Simulation summary

| compound | space group | system | functional | remark | electron effective mass [electron masses] |
|---|---|---|---|---|---|
| CaPdO3 | P63/mmc | at 12 GPa | r2SCAN meta-GGA | - | 0.81 |
| 2H-MoTe<sub>2</sub> | - | biaxially strained by +0.75% in the (11-20) plane | rVV10 | doubtful | 0.56 |
| SiH<sub>3</sub>F | P2<sub>1</sub>/c | - | r²SCAN+D4 | - | 0.87 |
| ZnAc<sub>2</sub>O<sub>4</sub> | I4/mmm | biaxially strained by -0.5% in the (001) plane | AK13 | - | 0.61 |
| CsLi3Ta4S12 | Im-3 | - | N12 | doubtful: the gap is so narrow that the bands may be inverted | 0.10 |
| BeHgMgS3 | Imm2 | - | rSCAN | - | 0.24 |
| Ga<sub>5</sub>Al<sub>3</sub>Se<sub>7</sub>S | P3m1 | at p = 0.5 GPa | r²SCAN+D3(BJ) | - | 0.61 |
| C<sub>2</sub>Cl<sub>3</sub>N | Cmc2<sub>1</sub> | at p = 3 GPa | r2SCAN meta-GGA | - | 1.22 |